Crystal; Case; Theory; Remark; Bader charge of O (ground state) [e]; Bader charge of O (with the core hole, counting its charge) [e]; Adsorbate's gain of Bader electrons with the core hole (which overstates the charge transfer)
dehydrated amorphous SiO₂ with strained, exposed Si sites and 1.4 free OH/nm²; "O atom (in C5H13AlO; bonded to C and Al, and to Si of the surface) of reacted AlMe2(OiPr) (inserted into a surface Si-O bond), coverage 0.69 per nm²"; r²SCAN on r²SCAN+rVV10 geometries; "one small patch, and a learned potential made the glass; the surface is metastable, as it has a lower form; other products may be lower"; -1.43; -0.84; 0.16